Computed values

| Formula | Space group | Functional | Shear modulus [GPa] | Young's modulus E [GPa] |
|---|---|---|---|---|
| YMg7Zr2 | P-6m2 | r2SCAN | 22 | 57 |